crystal	space group	functional	result
SrPt2SnSb	P4/nmm	r2SCAN	ε1 at 633 nm -4.9; ε″(633 nm) 12
K8P2Po	Immm	r²SCAN+rVV10	VB1–VB2 splitting 0.00 eV